TiLa₂SrO₆ (#148), at the lattice parameters of SrLa₂SnO₆
functional: GGA-PBEsol
bulk modulus B0: 73 GPa

LaB₂C (#166)
functional: MACE-MPA-0 (machine-learned potential)
Hill-averaged shear modulus GH: 81.64 GPa
aggregate Young's modulus Y (VRH): 207.3 GPa
elastic constant C11: 319.2 GPa
elastic constant C12: 87.84 GPa
elastic constant C13: 77.81 GPa
elastic constant C33: 238.6 GPa

CoGd₆Te₂ (#189), under uniaxial strain of -3% in the [0001] direction, other dimensions fixed
functional: PBEsol+DMFT
maximum dynamically screened moment of a d shell in the paramagnetic state: 0.146 μB
largest instantaneous d-shell magnetic moment: 1.452 μB
quasiparticle mass renormalisation: 1.052

Cu₂BaSe₂ (#62)
functional: evGW@r2SCAN
photon energy at which the absorption coefficient reaches 10 μm⁻¹: 2.299 eV
reflectance (589 nm): 29.30 %
real refractive index (589 nm): 3.314
imaginary refractive index (589 nm): 0.373
real refractive index (193 nm): 2.380
imaginary refractive index (193 nm): 1.590